First-principles data

r2SCAN + SOC predicts that holes in ScNbS4 (C2/m) (remark: The undoped crystal's own electrons and holes change the coefficient by 10 μV/K or more up to 10²⁰ per cm³ at 300 K, up to 10²⁰ at 600 K and up to 10²⁰ at 900 K, and the second set's often at heavier doping and lower temperature too. Those values, of which some even have their sign reversed, hang on the gap, and on giving electrons and holes the same relaxation time. r2SCAN usually makes a gap too narrow. HSE06 gives these bands a gap of 0.32 eV) has a Seebeck coefficient at 900 K (doping 1e+18 per cm³) of -12 μV/K, a Seebeck coefficient at 900 K (doping 1e+19 per cm³) of -7 μV/K, a Seebeck coefficient at 900 K (doping 1e+20 per cm³) of 40 μV/K and a Seebeck coefficient at 900 K (doping 1e+21 per cm³) of 119 μV/K.

r2SCAN + SOC gives electrons in Ga2TaSbO8 (Cmmm) a Seebeck coefficient at 900 K (doping 1e+18 per cm³) of -667 μV/K, a Seebeck coefficient at 900 K (doping 1e+19 per cm³) of -470 μV/K, a Seebeck coefficient at 900 K (doping 1e+20 per cm³) of -278 μV/K and a Seebeck coefficient at 900 K (doping 1e+21 per cm³) of -115 μV/K.

HSE06 + SOC predicts that electrons in ADP (NH$_6$PO$_4$) (I$\bar{4}$2d, #122) has a Seebeck coefficient at 900 K (doping 1e+18 per cm³) of -551 μV/K, a Seebeck coefficient at 900 K (doping 1e+19 per cm³) of -354 μV/K and a Seebeck coefficient at 900 K (doping 1e+20 per cm³) of -169 μV/K.

HSE06 + SOC gives electrons in ZnTiN2 (I-42d) a Seebeck coefficient at 900 K (doping 1e+18 per cm³) of -586 μV/K, a Seebeck coefficient at 900 K (doping 1e+19 per cm³) of -389 μV/K, a Seebeck coefficient at 900 K (doping 1e+20 per cm³) of -200 μV/K and a Seebeck coefficient at 900 K (doping 1e+21 per cm³) of -63 μV/K.

r2SCAN + SOC predicts that holes in Sc2Se2S (C2/m) (remark: The undoped crystal's own electrons and holes change the coefficient by 10 μV/K or more up to 10¹⁸ per cm³ at 900 K, and the second set's often at heavier doping and lower temperature too. Those values hang on the gap, and on giving electrons and holes the same relaxation time. r2SCAN usually makes a gap too narrow. HSE06 gives these bands a gap of 1.41 eV) has a Seebeck coefficient at 900 K (doping 1e+18 per cm³) of 436 μV/K, a Seebeck coefficient at 900 K (doping 1e+19 per cm³) of 414 μV/K, a Seebeck coefficient at 900 K (doping 1e+20 per cm³) of 229 μV/K and a Seebeck coefficient at 900 K (doping 1e+21 per cm³) of 98 μV/K.

r2SCAN + SOC predicts that holes in CsLaZnTe$_3$ (Cmcm, #63) has a Seebeck coefficient at 900 K (doping 1e+18 per cm³) of 667 μV/K, a Seebeck coefficient at 900 K (doping 1e+19 per cm³) of 469 μV/K, a Seebeck coefficient at 900 K (doping 1e+20 per cm³) of 276 μV/K and a Seebeck coefficient at 900 K (doping 1e+21 per cm³) of 109 μV/K.

HSE06 + SOC gives electrons in YMoN3 (Ama2) a Seebeck coefficient at 900 K (doping 1e+18 per cm³) of -650 μV/K, a Seebeck coefficient at 900 K (doping 1e+19 per cm³) of -452 μV/K, a Seebeck coefficient at 900 K (doping 1e+20 per cm³) of -255 μV/K and a Seebeck coefficient at 900 K (doping 1e+21 per cm³) of -77 μV/K.

r2SCAN + SOC gives electrons in KBe2(BO3)F2 (R-3c) a Seebeck coefficient at 900 K (doping 1e+18 per cm³) of -571 μV/K, a Seebeck coefficient at 900 K (doping 1e+19 per cm³) of -374 μV/K and a Seebeck coefficient at 900 K (doping 1e+20 per cm³) of -187 μV/K.

HSE06 + SOC predicts that holes in Ag$_3$PSe$_4$ (I$\bar{4}$2m, #121) has a Seebeck coefficient at 900 K (doping 1e+18 per cm³) of 787 μV/K, a Seebeck coefficient at 900 K (doping 1e+19 per cm³) of 595 μV/K, a Seebeck coefficient at 900 K (doping 1e+20 per cm³) of 397 μV/K and a Seebeck coefficient at 900 K (doping 1e+21 per cm³) of 200 μV/K.

r2SCAN + SOC gives holes in Bi$_2$AsS$_2$ (C2/m, #12) (remark: The undoped crystal's own electrons and holes change the coefficient by 10 μV/K or more up to 10¹⁹ per cm³ at 300 K, up to 10¹⁹ at 600 K and up to 10²⁰ at 900 K, and the second set's often at heavier doping and lower temperature too. Those values, of which some even have their sign reversed, hang on the gap, and on giving electrons and holes the same relaxation time. r2SCAN usually makes a gap too narrow. HSE06 gives these bands a gap of 0.12 eV) a Seebeck coefficient at 900 K (doping 1e+18 per cm³) of -45 μV/K, a Seebeck coefficient at 900 K (doping 1e+19 per cm³) of -25 μV/K, a Seebeck coefficient at 900 K (doping 1e+20 per cm³) of 88 μV/K and a Seebeck coefficient at 900 K (doping 1e+21 per cm³) of 51 μV/K.

HSE06 + SOC predicts that electrons in Sr$_5$Ge$_3$ (I4/mcm, #140) has a Seebeck coefficient at 900 K (doping 1e+18 per cm³) of -17 μV/K, a Seebeck coefficient at 900 K (doping 1e+19 per cm³) of -19 μV/K, a Seebeck coefficient at 900 K (doping 1e+20 per cm³) of -34 μV/K and a Seebeck coefficient at 900 K (doping 1e+21 per cm³) of -64 μV/K.

r2SCAN + SOC predicts that holes in TiNb$_2$O$_7$ (Cm, #8) (remark: The holes are so heavy that they may hop rather than move in bands, which the calculation assumes) has a Seebeck coefficient at 900 K (doping 1e+18 per cm³) of 842 μV/K, a Seebeck coefficient at 900 K (doping 1e+19 per cm³) of 643 μV/K, a Seebeck coefficient at 900 K (doping 1e+20 per cm³) of 444 μV/K and a Seebeck coefficient at 900 K (doping 1e+21 per cm³) of 240 μV/K.